Computed values

post-reaction complex for the gas-phase ligand metathesis BH(CH3)2 + AlH3 → BH2CH3 + AlH2(CH3), singlet by ωB97X-D3(BJ) => length of the B–C bond that is cleaved in the reaction 3.54 angstrom, Mayer bond order of the B–C bond broken in the reaction 0.00, length of the Al–H bond that is cleaved in the reaction 2.91 angstrom, Mayer bond order of the Al–H bond broken in the reaction 0.00, B-H internuclear distance for the bond formed in going from reactants to products 1.20 angstrom, B–H Mayer BO (bond made in the reaction) 0.99